Calculated properties

With HSE06, we obtain for the Al₄FeLa (001) surface (Pmma) (6.9 Å thin film) a magnetization M of 0.4 μ_B/atom. With PBEsol, we obtain for Cu₃TmBa₂O₆ (P4/mmm) a magnetization M of 0.2 μ_B/atom. Calculations on the (10-10) surface of CrNi5 (P-62m) (11.0 Å film) with PBEsol yield a magnetization M of 0.2 μ_B/atom. Calculations on Ir2CoZn (R3m) with HSE06 yield a magnetization M of 0.5 μ_B/atom.